N1 Ta1 in P-62m, vacancy-mediated migration of Fe, replacing tantalum, with a tantalum-site vacancy as its partner by DFT-r2SCAN (remark: this method missed its lab check; may not be converged with the cell's size) -> extrinsic diffusion activation energy (fixed vacancy concentration) 3.88 eV
Nb1 Si2 in P6_222, vacancy-mediated migration of Re, replacing niobium, with a niobium-site vacancy as its partner by DFT-r2SCAN (remark: this method missed its lab check) -> extrinsic diffusion activation energy (fixed vacancy concentration) 4.95 eV